First-principles data

Task: estimate the r2SCAN-D4/SMD//B3LYP-D4 with 12 explicit outer waters result for the aqueous equilibrium [Co(H3SiO4)(H2O)5]²⁺ + H3SiO4⁻ ⇌ [Co(H3SiO4)2(H2O)4]⁺ + H2O (ligand, in any protonation state: silicate) (remark: the same calculation in ωB97M-V/SMD missed its lab check; the method's mean absolute error on like measurements is 2.9 log units).
Answer: common logarithm of the equilibrium binding constant at 25 °C 4.8

Task: estimate the PBE0-D3(BJ)/SMD//B3LYP-D4 with no outer waters result for the aqueous equilibrium [Y(C3H2O4)(H2O)5]⁺ + C3H2O4²⁻ ⇌ [Y(C3H2O4)2(H2O)5]⁻ (ligand, in any protonation state: malonate) (remark: the same calculation in ωB97M-V/SMD missed its lab check; the method's mean absolute error on like measurements is 10.0 log units).
Answer: common logarithm of the equilibrium binding constant at 25 °C 8.6